DFT results

ScIn2Te2S2 [Cm] by TM (remark: doubtful: it includes the strain energy of another functional's geometry) => formation energy referenced to the C2/m phases of Sc3Te2S2 and In3Te2S2 45.26 meV atom⁻¹